3L MoSe2 (AbA-BcB-CaC) (stacking listed bottom to top, anions in uppercase, under an out-of-plane electric field D/ε0, positive pointing up, fixed atomic positions) was studied in LDA (remark: not checked against measurements), where its out-of-plane electronic sheet polarizability divided by ε_0 (slope of the potential step as a function of field) equals 16.93 Å. electron-impact ion-pair formation from gas-phase RuCl(OH) giving Ru(OH)⁺ and Cl⁻ was studied in B2GP-PLYP-D3(BJ)//ωB97X-D3(BJ) (remark: not checked against measurements), where its thermochemical reaction threshold ΔE(0 K) equals 8.30 eV. P in place of one Sc atom in the top plane of the Sc-terminated ScSi(010) surface (axes c < a < b, P relaxes off the site) was studied in RPBE on rescaled rev-vdW-DF2 geometries (remark: the same calculation in rev-vdW-DF2 missed its lab check on pure metals; run without spin, though it may be magnetic; metastable, as the impurity lies over 1 eV lower away from the site), where its substitution energy of P for Sc (P referenced to gas-phase PH3 minus 3/2 H2, Sc to solid Sc) equals 1.72 eV and its solute segregation energy (zero at the corresponding site 4.8 Å deep, negative where this site is more stable) equals -1.26 eV. an adlayer of CN on Al/Co-terminated CoAl(110) (0.91 nm² cell) was studied in optB88-vdW//rev-vdW-DF2 (remark: not checked against measurements; at best metastable in rev-vdW-DF2), where its average formation energy per adsorbate at a coverage of 8.8 nm⁻², relative to gas-phase CH4, NH3 and H2 equals 2.19 eV. the gas-phase ion-pair formation e⁻ + InH(NEtMe) → InH⁻ + NEtMe⁺ (rearranged) + e⁻ was studied in PBE0-D3(BJ)//ωB97X-D3(BJ) (remark: not checked against measurements), where its thermochemical reaction threshold ΔE(0 K) equals 5.95 eV. Within HSE06 on r2SCAN geometries, an O atom (bonded to 2 In and 2 Zn; 3.71 Å from the defect) at an O vacancy holding one H (charge -1; as H on metal; the missing O was bonded to 1 In, 1 Ga and 1 Zn; nearest metals Zn at 1.6 Å, In at 2.0 Å, Ga at 2.5 Å, Zn at 3.1 Å and Zn at 3.5 Å) in amorphous InGaZnO4 quenched at 270 K/ps (remark: such values missed their lab check; a learned potential made the glass; it may ionize in a larger cell; metals trap two of the electrons, and in HSE06 such forms are almost never as stable as charge +1; includes a lasting rearrangement of the glass) is found to have a ¹⁷O quadrupole coupling C_Q (eQV_zz/h) of -2.89 MHz. The reaction Si-C + H2S → Si-SH + H-C of one molecule with one Si-C bond in hydrogenated amorphous silicon carbonitride (a-SiCN:H, 39 at.% H, Si36N22C28H54 cell) (attack on Si bonded to 2 N and 2 C, cleaving one typical 1.84 Å bond to C that carries 2 H and 2 Si, at 106°, 113° and 114° to that bond) was studied in transition-state theory on r2SCAN+rVV10 (remark: not checked against measurements; the glass is a bond-switching model; no tunnelling or back reaction), where its log10(A/s⁻¹) at 900 °C (ZPE term included in A) equals 13.1. Within HISS + transition-state theory with r2SCAN prefactors, amorphous indium gallium zinc oxide (In:Ga:Zn = 1:1:2 in atomic ratio) with interstitial hydrogen (162-atom model no. 1) (remark: a learned potential made the glass; the activation energy is too high, to judge by measurements) is found to have an Ea(D) of the defect (q = +1, 100–400 °C) of 1.22 eV and a log10 of the pre-exponential factor of the diffusion coefficient in cm²/s, q = +1, from 100 to 400 °C of -1.7. Within RPBE, A15 Mo3Ge (remark: not checked against measurements) is found to have a product of bulk resistivity and electron mean free path, ρ₀λ, for constant mean free path of 9.66 ×10⁻¹⁶ Ω m². Within DD-r2SCAN, manganese incorporated on the gallium sublattice (Mn_{Ga}) in GaAs (lowest-energy configuration for each charge state) is found to have a diagonal component of the isotropic elastic dipole tensor, P11 = P22 = P33 (charge state -1, EF at VBM, positive for lattice expansion) of 2.0 eV. Within r2SCAN+rVV10, P42/nmc-phase Hf0.5Zr0.5O2 with 6.25% Y and 6.25% Gd cation substitution, compensated by vacancies on 3.12% of the O sites (fully relaxed, single Hf14Zr14Y2Gd2O62 SQS) (remark: this method missed its lab check; the tetragonal cell is distorted, and is tetragonal only on average; nearer to cubic than to tetragonal) is found to have an energy difference from the polar Pca2_1 phase, E − E(Pca2_1) of -27.2 meV per formula unit. Within r2SCAN+rVV10, the reaction C6H6 → C6H5* + H* (by C-H scission, with the H going to the surface's N) on clean TiN (100) facet (1.16 nm² of surface per supercell) (remark: its electronic state is in doubt) is found to have a length of the new H-N bond in the product of 1.04 Å. Within GGA-PBEsol, Ru cluster with 5 atoms on Ru(0001) (most stable configuration found, no reaction with the surface) (remark: the same calculation in r2SCAN+rVV10 missed its lab check; a larger cell may hold a lower, longer shape) is found to have a dissociation energy for loss of one atom as an isolated adatom of 1.02 eV. The reaction Mo(NtBu)2(NMe2)2 → Mo(NtBu)(NMe2)2* + NtBu* (Mo(NtBu)2(NMe2)2 = bis(tert-butylimido)bis(dimethylamido)molybdenum) at a full inhibitor layer of butanethiol (bound by BuSH → C4H9* + S* + ½ H2; 2.7 per nm²) on pristine W(110) (1.48 nm² of surface per supercell) was studied in rev-vdW-DF2//r2SCAN+rVV10 (remark: not checked against measurements; the inhibitors move aside, over an unknown barrier), where its energy of the adsorbed products relative to the separated reactants equals 1.31 eV. Within B3LYP-D4/C-PCM with no outer waters, [Ce(C4H4O6)(H2O)6]⁺ in aqueous solution (dodecahedral, doublet, ligand bound by 2 carboxyl O, protonated at alcohol O ×2; ligand, in any protonation state: L-tartrate) is found to have an O-H bond distance (most positive H) of 0.971 Å, a zero-point energy (ZPE) of 613.2 kJ/mol and a number of atoms coordinated to Ce of 8. The etch reaction LaF3(s) + CO(g) → LaF3(CO)(g) of LaF3 in its bulk form in P-3c1 was studied in rev-vdW-DF2//r2SCAN+rVV10 (remark: only r2SCAN+rVV10 has a lab check's verdict), where its net reaction energy per atom removed equals 3.61 eV. gaseous IrH(PF3)4⁻ (doublet, anion of: hydridotetrakis(trifluorophosphine)iridium) was studied in ωB97X-D3(BJ), where its lowest Hirshfeld spin population on one trifluorophosphine ligand equals 0.01 and its highest Hirshfeld spin population on one trifluorophosphine ligand equals 0.87. Nitrogen incorporated on the oxygen sublattice (N_{O}) in monoclinic HfO2 in P2_1/c (at the O site with 3 Hf neighbors (average distance 2.08 Å), spin moment 0 μB in the +3 charge state and 1 μB in the +2 charge state, with the +3 charge state in a metastable structure) was studied in DD-r2SCAN (remark: one charge is never the lowest (negative U); a lower electronic state was found; the host also self-traps holes; such barriers missed their lab check, and real ones can be far lower), where its hole capture barrier Eb (classical, CCD, initial charge state q = +2) equals 0.08 eV and its ΔEb for h⁺ capture (Marcus), initial charge state +2 equals 0.09 eV. Within r²SCAN, the 98 O atoms in amorphous oxide with a metal composition of In:Ga:Zn = 3:1:1 (quenched, defect-free, sample ID 2) (remark: not checked against measurements; a learned potential made the glass) is found to have an initial-state O 1s XPS shift (std. dev. over atoms) of 0.34 eV, a lowest initial-state O 1s core-level shift (CLS) with respect to the mean binding energy of -0.92 eV and a max. initial-state O 1s BE shift (vs. the mean of these O atoms) of 0.88 eV. the gas-phase reaction MoCl5 + Si(NH2)4 → Mo(NHSi(NH2)3)Cl4 + HCl (second reactant: a molecular model of an amino group; surface modeled: silicon nitride) was studied in transition-state theory with Eckart tunneling on r2SCAN-D4//ωB97X-D3(BJ) (ωB97X-V for some structures) (remark: not checked against measurements; another of the model's groups binds in the highest saddle, which may lie too low; overstated, as the saddle lies below the reactants), where its log₁₀[k∞(100 °C)/(cm³ molec⁻¹ s⁻¹)] equals -13.3, its log₁₀[k∞(200 °C)/(cm³ molec⁻¹ s⁻¹)] equals -13.9, its log₁₀[k∞(300 °C)/(cm³ molec⁻¹ s⁻¹)] equals -14.3 and its log₁₀[k∞(400 °C)/(cm³ molec⁻¹ s⁻¹)] equals -14.6. Within scalar-relativistic r2SCAN, an isolated Mn⁰–Pb⁰ atom pair (classical trajectories on the repulsive branch of the lowest potential curve found, at the stated c.m. energy) (remark: not checked against measurements) is found to have a momentum transfer cross-section σmt at a collision energy of 100 eV of 4.90 Å², a momentum transfer cross-section σmt at a collision energy of 300 eV of 3.03 Å², a momentum transfer cross-section σmt at a collision energy of 1000 eV of 1.66 Å² and a momentum transfer cross-section σmt at a collision energy of 3000 eV of 0.907 Å². Within TASK, an O vacancy near the interface of amorphous HfO2 on amorphous In2O3 (5.3 Å into the amorphous In2O3 from interface 2, at a site bonded to 4 In) (remark: one site in one model; shallow levels aren't counted; the defect moves or rebonds away from this site; a lower structure may be missing) is found to have a stable charge state across the a-In2O3 band gap of 2 e. the gas-phase reaction GeH3(NiPr2) → GeH4 + iPrN=CMe2 was studied in ωB97M(2)//PBE0-D3(BJ) (remark: not checked against measurements), where its enthalpy change of the reaction at 298 K equals 57.4 kJ/mol. Within PBE0-D3(BJ), gaseous Ga(NiPr2)3 is found to have a shortest Ga-N distance, centre to ligand of 1.837 Å, a r_max(Ga–N), central atom to ligand of 1.848 Å, an IAO charge on the central Ga of 0.86 e and an atoms-in-molecules (AIM) charge of the central Ga atom of 1.68 e.